Simulation summary

HSE06 predicts that the F_O–Hf_La pair in hexagonal lanthanum oxide (charge -1, spin 1/2, on the O site with 6 La at a mean 2.73 Å, about C1 symmetry, nucleus: La with 7 O at 2.32 to 2.73 Å, 3.85 Å from the atom with the most spin) (remark: the cell is far too small for this state) has a spin density integrated over the atom's Voronoi cell of 0.004 electrons, a d-orbital spin population in the atom's PAW sphere of 0.002 electrons and a f component of the site's PAW-sphere spin magnetisation of 0.002 electrons.

harmonic transition-state theory on r2SCAN+rVV10//rev-vdW-DF2 predicts that the reaction Si2Cl6* → 2 SiCl3* on Si-terminated PtSi(011) (axes b < a < c) precovered with 17.7 Pt per nm² (1.58 nm² cell) (remark: the same calculation in rev-vdW-DF2 missed its lab check on clean surfaces' barriers; a lower path, on which other bonds change too, may exist; only an estimate, as no saddle converged; may be too fast, as any rise to the separated fragments isn't counted) has a log10 of the rate constant of the forward reaction in s⁻¹ at 200 °C of 6.1, a log10 of the rate constant of the forward reaction in s⁻¹ at 300 °C of 7.4, a log10 of the rate constant of the forward reaction in s⁻¹ at 400 °C of 8.2 and a log10 γ at 300 °C, γ = reaction probability per gas-surface collision of -1.1.

HSE06 gives the B_C–O_C pair in cubic carbon (space group Fd-3m, cubic) (charge -2, spin 1/2, about C1 symmetry, nucleus: B with 1 O at 1.44 Å and 3 C at 1.57 to 1.61 Å, part of the defect, 2.77 Å from the atom with the most spin) a nuclear quadrupole coupling constant of ¹¹B of 1.60 MHz, an asymmetry of the EFG tensor of 0.27, a spin density integrated over the atom's Voronoi cell of 0.000 electrons and a p-projected spin magnetization within the atom's PAW sphere of -0.001 electrons.

HSE06 on r2SCAN geometries gives an O atom (bonded to 4 Ga; 2.56 Å from the defect) at interstitial H (charge +1; as a hydroxyl; nearest metals Ga at 2.3 Å, Ga at 2.5 Å, Ga at 2.5 Å, Ga at 2.7 Å and Ga at 3.2 Å) in amorphous In-Ga oxide (In:Ga = 1:5) (remark: such values missed their lab check; a learned potential made the glass) a C_Q (e²qQ/h) of ¹⁷O of -3.30 MHz.

r²SCAN gives interstitial H (charge -1; with two electrons trapped on metals) in amorphous In-Ga-Zn oxide (In:Ga:Zn = 4:2:3) (remark: not checked against measurements; a learned potential made the glass; without the cell's charged background, about 0.2 eV higher per unit of positive charge; with the core hole its sign may differ; most sites may ionize in a larger cell; some sites include a lasting rearrangement of the glass; most sites are probably less stable than at charge +1) a mean of 24 per-site averages of the initial-state O 1s XPS binding energy shift for non-hydroxyl oxygen within 4 Å of the defect, with respect to the same atoms in its absence of -0.08 eV, a minimum over 24 defect sites of the mean initial-state O 1s core-level binding-energy shift of non-hydroxyl O atoms within 4 Å of the defect, relative to the same atoms without the defect of -0.22 eV and a maximum over 24 defect sites of the mean initial-state O 1s core-level binding-energy shift of non-hydroxyl O atoms within 4 Å of the defect, relative to the same atoms without the defect of 0.13 eV.

binary-encounter-Bethe (BEB) theory on G0W0 levels//ωB97X-D3(BJ) gives gaseous PbI3 (name: lead triiodide) (remark: not checked against measurements; too low, as an outer core shell is left out) a Maxwellian EII rate coefficient at kT_e = 2 eV of 1.4e-15 m³/s, a Maxwellian EII rate coefficient at kT_e = 3 eV of 9.5e-15 m³/s, a Maxwellian EII rate coefficient at kT_e = 5 eV of 5e-14 m³/s and a Maxwellian EII rate coefficient at kT_e = 10 eV of 2.1e-13 m³/s.

harmonic transition-state theory on r2SCAN+rVV10//rev-vdW-DF2 gives NH2_ads + O_ads → NH_ads + OH_ads on mixed Mo/Si-terminated tetragonal MoSi2(110) (remark: the same calculation in rev-vdW-DF2 missed its lab check on barriers) a log10 k_fwd (s⁻¹ per site, unit coverages) at 200 °C of 2.6, a log10 k_fwd (s⁻¹ per site, unit coverages) at 300 °C of 4.4, a log10 k_fwd (s⁻¹ per site, unit coverages) at 400 °C of 5.7 and a 300 °C reverse rate constant per site at unit coverages, log10(k/s⁻¹) of 4.6.

ωB97M-V//r2SCAN+rVV10 predicts that the ligand transfer F* + AlCl(CH3)2 → Cl* + AlF(CH3)2, which hands Cl to a top Hf atom (originally bonded to 6 F) on HfOF2 (amorphous) (1.39 nm² cell) (remark: r2SCAN+rVV10 missed its lab check on barriers; a lower path may exist; one site of one small amorphous model; the barrier may be largely the molecule's release from another site) has a forward activation barrier starting from the adsorbed reactant of 1.06 eV, a transition state energy with respect to the separated reactants of -0.96 eV, a reverse barrier height referenced to the adsorbed products of 1.19 eV and an overall activation energy with desorption included, taken as the largest climb from any state to a later one of 2.19 eV.

HSE06 gives Ag on Ti's site in tetragonal SrTiO3 (space group I4/mcm) (charge -2, spin 1/2, about Ci symmetry, nucleus: Sr with 12 O at 2.54 to 3.13 Å, 3.41 Å from the atom with the most spin, mean of 4 alike) (remark: some of the distortion may be the host's own; the isotropic part lacks core polarization) a smallest-magnitude principal value of the ⁸⁷Sr hyperfine tensor of 0.47 MHz, a ⁸⁷Sr principal hyperfine coupling constant of intermediate magnitude of 0.54 MHz and a largest-magnitude principal value of the ⁸⁷Sr hyperfine tensor of 0.55 MHz.

PBEsol gives tetragonal dititanium nitride (space group P42/mnm, tetragonal) (anti-rutile-type structure, in tension along [100], other stresses relaxed) a true stress at 30% elongation of 30.5 GPa, a true stress at 32.5% elongation of 30.5 GPa, a true stress at 35% elongation of 30.3 GPa and a true stress at 37.5% elongation of 30.0 GPa.

HSE06 gives the Ge_Zr–O_i pair in m-zirconia (charge +1, spin 1/2, about C1 symmetry, nucleus: Ge with 6 O at 1.84 to 1.97 Å, part of the defect, 2.69 Å from the atom with the most spin) (remark: the isotropic part lacks core polarization) a ⁷³Ge hyperfine principal value A_1 (ordered by increasing magnitude) of 6.23 MHz, a ⁷³Ge principal hyperfine coupling constant of intermediate magnitude of 6.52 MHz and a germanium-73 hyperfine interaction along the principal axis of strongest coupling of 6.79 MHz.

RPBE//r2SCAN+rVV10 predicts that the reaction GeCl3* + H* → GeCl2* + HCl(g) (elimination from an adsorbed fragment; the group's Cl leaves with the other site's H) at neighbouring atoms of two dimers in one row (Ge-GeCl3 and Ge-H) on Ge(001)-(2×1):H surface, apart from the reacting sites (2.56 nm² cell) (remark: not checked against measurements; the path's product lies well above the lowest) has an energy change of reaction, final state = separated products of 1.66 eV, a reaction energy ΔE before by-product desorption, products adsorbed of 1.84 eV and a desorption energy of the gaseous product of -0.18 eV.

PBEsol gives the band of the O-H stretch of weakly hydrogen-bonded OH bonded to Si (3 modes per cell) at the reacting site after the step O-SiMe3* + Si2Cl6 → O-Si(SiCl3)Cl2* + SiMe3Cl (earlier: SiMe3(NMe2) binds at O-H and loses NMe2 as HNMe2; SiCl3 = trichlorosilyl) on α-cristobalite SiO2(101) with 4.9 single silanols per nm² (1.6 nm² cell) (remark: the product may have lower forms) an avg. bond length (stretching bonds) of 0.978 Å.

harmonic transition-state theory on r2SCAN+rVV10//rev-vdW-DF2 predicts that the reaction AlH(Me-amd)* → Al(Me-amd)* + H* on Al/Ru-terminated RuAl(110) (Me-amd: N,N'-dimethylacetamidinate) (remark: the same calculation in rev-vdW-DF2 missed its lab check on barriers; the slab's lower magnetic state isn't used) has a log10 of the rate constant of the forward reaction in s⁻¹ at 200 °C of 11.6, a log10 of the rate constant of the forward reaction in s⁻¹ at 300 °C of 11.9 and a log10 of the rate constant of the forward reaction in s⁻¹ at 400 °C of 12.2.

r2SCAN ΔSCF on r2SCAN+rVV10 geometries gives a C atom (bonded to N and 3 C; one of 2 alike) of intact adsorbed W(NtBu)2(NMe2)2 on uncovered, distorted (100) face of TaN in its cubic phase (coverage 0.65 per nm²) (remark: its lab check passed, but had no case like this; the thin slab distorts; the surface is metastable, as it has a lower form; the slab is probably too thin, so it may be 0.4 eV off; at best metastable, as a reacted form is lower; a bond of the surface opens; the hole is probably overscreened in this small cell; a charge-transfer final state, so the main line may lie higher) a C 1s binding energy (referenced to the Fermi level, calibrated to one measured line) of 286.81 eV.

r2SCAN+rVV10//rev-vdW-DF2 predicts that the reaction Ir(EtCp)(CO)2* → Ir(cyclo[C(CHCH3)CHCHCHCH])(CO)2* + H* on Ir(111) precovered with 5.6 NH per nm² (1.61 nm² cell) (remark: the same calculation in rev-vdW-DF2 missed its lab check on clean surfaces' barriers; the layer has a lower arrangement that the search missed; the layer rearranges into a higher form than its reference, and a lower one may exist; the search may have missed a lower arrangement of the layer) has a TS energy vs. gas-phase reactant of -2.56 eV and a TS energy shift, covered minus clean surface, gas-referenced of 1.04 eV.

optB88-vdW//rev-vdW-DF2 gives the reaction Ni(dmap)2* → Ni(dmap)* + dmap* on Al/Ni-terminated NiAl(110) precovered with 21.9 Ni per nm² (1.64 nm² cell, dmap: 1-dimethylamino-2-propoxide) (remark: the same calculation in rev-vdW-DF2 missed its lab check on clean surfaces' barriers; the program warned about an electronic state; DFT didn't follow the whole path) a forward activation barrier from the adsorbed reactant of 0.31 eV and a TS energy vs. gas-phase reactant of -2.72 eV.

r2SCAN ΔSCF gives an In atom (neighbours O at 2.06, 2.11, 2.14 and 2.24 Å; H at 1.81 Å; nearest metal Ga at 3.05 Å; 1.81 Å from the defect) at an O vacancy holding one H (charge +1; as H on metal; the missing O was bonded to 3 In; nearest metals In at 1.9 Å, In at 2.1 Å, In at 2.3 Å, In at 3.1 Å and Ga at 3.3 Å) in amorphous oxide with a metal composition of In:Ga:Zn = 2:1:1 (remark: not checked against measurements; a learned potential made the glass; without the cell's charged background, about 0.2 eV higher per unit of positive charge) an In 3d chemical shift in binding energy, referenced to the average of all In sites in the defect-free film of 0.35 eV.

r²SCAN predicts that HfO2 (orthorhombic, Pca21, polar) with 3.12% of the anions replaced by S (stress-free, Hf32O62S2 cell) has an ε_r^S (static, mean) of 22.7, a static dielectric tensor component ε_11 at fixed strain, with 1 along the long axis a of 20.4, a κ along b (static, fixed strain) of 24.2 and a static dielectric constant along the polar c axis at fixed strain of 23.4.

r2SCAN-D4/SMD//B3LYP-D4 predicts that the oxidative attack of aqueous ClO⁻ on the Si–Ge bond of the SiH3–GeH3 cluster model of SiGe (3 further explicit waters, etchant at 1 mol/L, an alternative to the lowest path found, multistep oxidation) (remark: this method missed its lab check; the vibrations don't confirm a saddle; only the oxidant's O transfer was searched, and its Cl transfer may be much faster; ωB97M-V's barriers for Ge and SiGe are far above those from measured etch rates) has an effective activation Gibbs energy at 25 °C (maximum rise above the lowest preceding minimum, reactants included) of 40.0 kJ mol⁻¹.

r²SCAN predicts that an O atom (bonded to 4 In; 3.50 Å from the defect) (the lower in shift of 2 such) at an O vacancy (charge +2; the missing O was bonded to 3 In; nearest metals In at 2.2 Å, In at 2.3 Å, In at 2.4 Å, In at 3.1 Å and In at 3.2 Å) in In2O3 in the amorphous state (remark: not checked against measurements; a learned potential made the glass; without the cell's charged background, about 0.2 eV higher per unit of positive charge; with the core hole its sign may differ) has an initial-state ΔBE(O 1s) vs. the O mean in the defect-free film of 0.10 eV and an initial-state chemical shift of the O 1s XPS binding energy from the same atom's defect-free value of -0.03 eV.

r2SCAN ΔSCF predicts that the F_O–Si_Hf pair in tetragonal hafnium silicate (space group I41/amd, tetragonal) (charge -1, atom: O with 2 Si at 1.63 to 1.90 Å and 1 Hf at 2.23 Å, 1.9 Å from the defect) (remark: such values missed their lab check) has an E_B(O 1s) − E_B(O 1s, perfect crystal) of -0.33 eV, an initial-state term of ΔE_B(O 1s) (defective minus perfect crystal) of -0.22 eV and a final-state contribution to the O 1s core-level shift relative to the perfect crystal of -0.11 eV.

r2SCAN+rVV10 gives the band of the O-H stretch of OH bonded to Al and In (one mode per cell) at the reacting site before the step O-H* + O-AlMe2* → (O)2AlMe* + CH4 (earlier: AlMe3 monomer binds at O-H and loses Me as CH4) on a-InGaZnO4 with 6.9 surface OH sites per nm² (1.2 nm² cell) (remark: one small patch, and a learned potential made the glass; noisy force constants) an interatomic force constant along the bond axis, from the Cartesian Hessian of 50.7 eV/Å².

r²SCAN predicts that Cd substituting for Al at the Σ9 (221)[1-10] symmetric tilt grain boundary in fcc Al (one Cd atom per 0.48 nm² of boundary, pulled along its normal at 0 K with the lateral lattice held, 80-site bicrystal 5.6 Å across at its narrowest with boundaries 14 Å apart) (remark: not checked against measurements; usually a few % past an instability) has a peak normal stress σ_max in an ab initio tensile test of 9.7 GPa.

transition-state theory with Eckart tunneling on r2SCAN-D4//ωB97X-D3(BJ) predicts that the gas-phase reaction Hf(CH3O)(MeCp)2(CH3) + cyclo[OSiH2OSiH2OSiH2] → Hf(OSiH2OSiH2OSiH2OCH3)(MeCp)2(CH3) (second reactant: a molecular model of a siloxane ring of three Si; surface modeled: silica) (remark: not checked against measurements; overstated, as the saddle lies below the reactants) has a base-10 logarithm of the limiting high-pressure rate constant k_∞ in cm³ molecule⁻¹ s⁻¹ at 100 °C of -19.9, a base-10 logarithm of the limiting high-pressure rate constant k_∞ in cm³ molecule⁻¹ s⁻¹ at 200 °C of -19.4, a base-10 logarithm of the limiting high-pressure rate constant k_∞ in cm³ molecule⁻¹ s⁻¹ at 300 °C of -19.0 and a base-10 logarithm of the limiting high-pressure rate constant k_∞ in cm³ molecule⁻¹ s⁻¹ at 400 °C of -18.7.

r2SCAN+rVV10 predicts that polar Pca2₁ orthorhombic Hf0.5Zr0.5O2 ((101) film at -3% biaxial strain, one quasi-random Hf16Zr16O64 cell) has a mean bond distance of O to its bonded neighbours of 2.115 Å.

rev-vdW-DF2 predicts that AlH3(N(CH3)3) adsorbed on Al/Rh-terminated RhAl(110) precovered with 15.8 Rh per nm² (1.01 nm² cell) (remark: an adsorbed state may be short-lived; it may split as it lands) has a total net Bader charge summed over the adsorbate atoms of 1.03 e, a work function change upon adsorption, ΔΦ of -2.40 eV and a highest adsorbate normal-mode frequency (harmonic approximation) of 3045 cm^-1.

optB88-vdW//rev-vdW-DF2 predicts that the reaction C2H2* → CHC* + H* on Ru/Si-terminated CsCl-type RuSi(110) precovered with 14.4 Si per nm² (0.97 nm² cell) (remark: not checked against measurements; the surface itself rearranges; an adsorbed state may be short-lived) has a reaction energy for separately adsorbed reactants and products of 0.72 eV.

r2SCAN+rVV10 gives the etch step (*Si)3SiBr + HF(g) → (*Si)2SiBrF + *SiH (HF breaking the Si-Si back bond) on Si(111), with one Br on each top Si atom (1.15 nm² cell) (remark: other bonds change too; the product probably lies well above its usual form) a ZPE correction to the reaction energy (separated reactants → product) of 0.04 eV.

rev-vdW-DF2 with spin-orbit coupling predicts that Te-Ga-Ga-Se-Se-Ga-Ga-Te (bottom to top) Ga2SeTe bilayer of GaSe-type layers in AbbA BaaB stacking (sites lettered from the bottom, anions in capitals) (remark: not checked against measurements) has a calculated VBM–CBM gap of 0.80 eV.

HSE06 gives interstitial Ar in cubic BAs (space group F-43m) (in the lowest form on its migration path) (remark: not checked against measurements) a minimum principal component of the elastic dipole tensor for q = 0 (positive = expansive) of 9.5 eV, an intermediate eigenvalue of the elastic dipole tensor in charge state 0 (positive for lattice expansion) of 11.0 eV and a largest principal value of the elastic dipole tensor in charge state 0 (positive for lattice expansion) of 49.7 eV.

rev-vdW-DF2 predicts that SiH2I2* → SiHI2* + H* on δ-Ni2Si(100) (b < a < c), Ni-terminated, 5.7 Cl nm⁻² precoverage (1.05 nm² cell) has a silicon-hydrogen distance in the activated complex (bond being broken) of 1.80 Å, an imaginary frequency of the transition state (magnitude, rigid slab) of 227 cm^-1, a net adsorbate charge at the transition state from Bader analysis of 0.17 e and a ZPE correction to E_a,fwd of -0.05 eV.